Calculated properties

The (10-11) surface plane of B2 Ca1 Cu2 Na1 Pt6 (space group P6/mmm) was studied in r²SCAN, where its work function equals 4.51 eV. Within r²SCAN, the (10-17) surface plane of Rb1 S2 Th1 (space group R-3m) is found to have a work function of 1.42 eV.